Simulation summary

At the SevenNet-l3i5 (machine-learned potential) level, monoclinic CrNb<sub>6</sub> (C2/m, No. 12) (uniaxial strain ε = +0.5% along [100]) shows an average volume per atom of 17.6 Å³/atom.

According to r2SCAN, hexagonal KO<sub>2</sub>Sc (P6<sub>3</sub>/mmc, No. 194) has an average volume per atom of 13.6 Å³/atom.

At the optB88-vdW level, MgHgZn3S5 (R3m) shows an average volume per atom of 21.8 Å³/atom.

According to PBEsol, RuCo3 (R-3m) has an average volume per atom of 11.3 Å³/atom.